DFT results

orthorhombic IrRu5 in Cmmm, no. 65 (under 9 GPa pressure) was studied in DFT (PBEsol), where its average volume per atom equals 13.1 Å³/atom. hexagonal LuNbN2 in P6_3/mmc, no. 194 was studied in DFT (r2SCAN), where its average volume per atom equals 11.7 Å³/atom. Within hybrid DFT (HSE06), orthorhombic SrPtIn in Pnma, no. 62 is found to have a density of states N(E) averaged over approximately E_F ± 0.4 eV of 0.434 states/eV per atom. Within EAM (force field), Ti5CuNi2 in I4/mmm is found to have an average volume per atom of 15.3 Å³/atom. rhombohedral Tl4MnSnF12 in R-3m, no. 166 (+0.5% isotropic strain within the (0001) plane) was studied in DFT (r2SCAN), where its cell length a equals 6.081 angstrom, its cell parameter along the c axis equals 29.40 angstrom, its density equals 6.451 g cm⁻³, its mean nearest-neighbour distance equals 2.140 angstrom, its shortest Tl–neighbor distance in the first coordination shell equals 2.976 angstrom and its maximum distance from Tl to its first-shell neighbors equals 3.079 angstrom. Within hybrid DFT (HSE06), Ga4Al3As7 in R3 (at 6 GPa) is found to have a cell length a of 10.38 angstrom, a cell parameter along the c axis of 9.609 angstrom, a density of 4.914 g cm⁻³, a mean nearest-neighbour distance of 2.401 angstrom, a shortest Al–neighbor distance in the first coordination shell of 2.400 angstrom and a maximum distance from Al to its first-shell neighbors of 2.401 angstrom. monoclinic LaAlSiO5 in C2/c, no. 15 was studied in TASK, where its optical transition energy (median) equals 13.36 eV. Within DFT (PBEsol), tetragonal K2ZrF4Br2 in I4/mmm, no. 139 (remark: doubtful) is found to have a conduction-band effective mass of 4.17 m_0. tetragonal MgV4Co5 in P4/mmm, no. 123 was studied in DFT (r2SCAN), where its average volume per atom equals 12.4 Å³/atom. trigonal HgCuSSe in P3m1, no. 156 was studied in DFT (r2SCAN), where its ΔH_f equals -0.16 eV per atom. rhombohedral CrGaF6 in R-3, no. 148 (lattice parameters set to CrAlF6 values) was studied in LDA+U, where its net magnetization equals 0.38 μB per atom. tetragonal Cu4MnTe4 in I-42m, no. 121 was studied in DFT (r2SCAN), where its net magnetization equals 0.41 μB per atom.